* Fe2Au6Li (C2/m, #12), constrained to the Fe2Au6Cu lattice: DFT (r2SCAN) density of states within about 0.2 eV of the Fermi level 0.559 states/eV per atom, spin polarisation near the Fermi level -60.76 %, largest spin moment on one atom 3.470 μB